Simulation summary

r²SCAN gives a Ga atom (bonded to 4 O; 3.48 Å from the defect) at an O vacancy holding one H (charge +1; as H on metal; the missing O was bonded to 1 In and 3 Ga; nearest metals Ga at 2.0 Å, Ga at 2.3 Å, Ga at 2.4 Å, In at 2.5 Å and Ga at 3.7 Å) in amorphous InGaZnO4 (remark: not checked against measurements; a learned potential made the glass; without the cell's charged background, about 0.2 eV higher per unit of positive charge; with the core hole its sign may differ) an initial-state Ga 1s binding-energy shift (relative to its element's mean in the defect-free film) of 0.17 eV and an initial-state Ga 1s binding-energy shift (relative to the same atom without the defect) of 0.00 eV.